Task: estimate the RPBE at r²SCAN's lattice result for the B–Si complex (B_{Si}–Si_{N}) in beta-silicon nitride (q = +1, point group C1).
Answer: mean separation of the defect's boron atom from 3 neighbouring nitrogen atoms 1.526 Å

Q: What does PBEsol at r²SCAN's lattice give for B on Al's site next to O on N's site in wurtzite AlN (space group P63mc) (charge +1, Cs symmetry)?
A: The mean separation of the defect's boron atom from 3 neighbouring nitrogen atoms is 1.529 Å and the mean separation of the defect's oxygen atom from 3 neighbouring aluminum atoms is 1.841 Å.